Crystal & Symmetry & System & Theory & Remark & Highest-frequency Γ mode without LO–TO splitting [cm-1] \\
\hline
KInS & P21/m, #11 & +3% biaxial strain in the (001) plane & PBEsol & without LO-TO splitting & 221 \\